Simulation summary

Al₅As₃InP₃ (No. 1), +1.2% uniaxial strain along [100] / SevenNet-0+D3(BJ) (machine-learned potential) / energy relative to the unstrained cell: 0.927 meV/atom / uniaxial stress, positive in tension: 1.119 GPa
As₇Li₂Ni₁₂ (No. 174) / PBE / lattice constant a: 9.352 Å / lattice constant c: 3.686 Å
Ba2PbSnO6 (P4/mmm), -1% biaxial strain in the (001) plane / r2SCAN / volume: 14.8 Å³ per atom
Al₃InN₄ (No. 186), +2% biaxial strain in the (0001) plane / PBEsol / strain normal to the (0001) plane: -1.219 %
AlB₃N₄ (No. 187), at 6 GPa / PBE0 / calculated smallest direct gap: 5.734 eV
AlBN2 (P3m1) / PBEsol / static dielectric constant: 10.3
MgO₂Zn (No. 12) / r2SCAN / volume: 9.5 Å³ per atom
AlGa₃N₄ (No. 8), -1% biaxial strain in the (010) plane / PBE / calculated band gap: 2.36 eV [expt.: Al0.25Ga0.75N (alloy): optical gap 4.2 eV (film, nanostructure, 10 K, approximate absorption edge, waveguide layer in GaN quantum dot heterostructure, photoluminescence excitation)]
cubic O₃SrTi (No. 221), started as Pm-3m / PBEsol / formation energy: -3.28 eV per atom [expt.: formation enthalpy -1672.4 kJ/mol (298 K)]
Al₃As₂In₂P₃ (No. 160), +1.6% biaxial strain in the (0001) plane / RPBE / calculated band gap: 1.17 eV
O₅SnW (No. 107) / PBE (remark: doubtful: it includes the strain energy of another functional's geometry) / formation energy: -1.72 eV per atom
GeO₆Ti₂ (No. 5) / PBE (remark: doubtful) / hole mass (harmonic mean over directions): 2.795 m_e
InN₅Sc₄ (No. 12), +1% biaxial strain in the (001) plane / r2SCAN / lattice constant a: 10.73 Å / lattice constant b: 3.251 Å / lattice constant c: 7.852 Å / density: 5.097 g/cm³ / mean distance to the nearest neighbour: 2.235 Å / shortest distance from In to its first shell of neighbours: 2.310 Å
In₃PSb₂ (No. 119), +1% biaxial strain in the (001) plane / PBE / energy relative to the unstrained cell: 1.245 meV/atom / mean in-plane stress, positive in tension: 0.599 GPa
LiHNb2O6 (R3) / GW (G0W0@PBE) / calculated smallest direct gap: 4.477 eV
Ti2Ni2AlSb (R3m) / PBEsol / volume: 16.0 Å³ per atom